Fr2AsOCl4F [I4mm] by GGA-PBEsol → highest phonon frequency at q = 0 for the cell used in the calculation 830.4 cm-1, mixing energy relative to Fr2AsOF5 and Fr2AsOCl5 in the I4mm structure 4.912 meV atom⁻¹
WMo3 [Immm] by PET-OMAD-S (machine-learned potential) → highest phonon frequency at q = 0 for the cell used in the calculation 255.4 cm-1
ZnHgTi2O6 [R3] by CAM-B3LYP → highest phonon frequency at q = 0 for the cell used in the calculation 726.1 cm-1
K2Na2OSe [P4mm] by HSE → highest phonon frequency at q = 0 for the cell used in the calculation 283.9 cm-1
BaRa3Pd2O6 [C2] by r²SCAN → highest phonon frequency at q = 0 for the cell used in the calculation 593.6 cm-1
Na2LiI3Br6 [C2/m] by AM05 → highest phonon frequency at q = 0 for the cell used in the calculation 232.1 cm-1, mixing energy relative to NaIBr2 and LiIBr2 in the R-3m structure 0.138 meV atom⁻¹
HfSnS4 [P2/m] by r2SCAN+D3(BJ) → highest phonon frequency at q = 0 for the cell used in the calculation 339.2 cm-1, mixing energy relative to HfS2 and SnS2 in the P-3m1 structure 59.96 meV atom⁻¹
Li3RhO4 [Cmmm], +2% biaxial strain parallel to (010), zero out-of-plane strain by revPBE0 → highest phonon frequency at q = 0 for the cell used in the calculation 705.2 cm-1, highest spin moment of any atom 1.001 Bohr magnetons, strain energy 4.661 meV atom⁻¹, average of the two in-plane principal stresses (tension taken as positive) 3.968 GPa
Au2MnGeS4 [I-4], at the lattice parameters of Ag2MnGeS4 by PET-OMat-S (machine-learned potential) → highest phonon frequency at q = 0 for the cell used in the calculation 342.3 cm-1
CdAt2 [P42/nmc] by HSE06+D3 → highest phonon frequency at q = 0 for the cell used in the calculation 153.1 cm-1
Hg2MnZnS2Se2 [P1], +3% biaxial strain parallel to (001), zero out-of-plane strain by GGA-PBEsol → highest phonon frequency at q = 0 for the cell used in the calculation 257.6 cm-1, highest spin moment of any atom 4.166 Bohr magnetons, strain energy 15.89 meV atom⁻¹, average of the two in-plane principal stresses (tension taken as positive) 3.375 GPa
Nb2Rh2In [I4/mmm] by PET-OMat-S (machine-learned potential) → highest phonon frequency at q = 0 for the cell used in the calculation 232.5 cm-1
BeCu2SnS4 [I-4] by SevenNet-0 (machine-learned potential) → highest phonon frequency at q = 0 for the cell used in the calculation 519.7 cm-1
MgNbPt2 [Cmmm] by SevenNet-l3i5 (machine-learned potential) → highest phonon frequency at q = 0 for the cell used in the calculation 310.6 cm-1
Cs2K2ZnBiP [R3m] by HSE → highest phonon frequency at q = 0 for the cell used in the calculation 382.2 cm-1, mixing energy relative to Cs2K2ZnP2 and Cs2K2ZnBi2 in the R-3m structure 11.82 meV atom⁻¹
In3Al2AsN2P2 [Cm] by r²SCAN → highest phonon frequency at q = 0 for the cell used in the calculation 691.1 cm-1, mixing energy relative to In3Al2N3P2 and In3Al2As3P2 in the Cm structure 70.67 meV atom⁻¹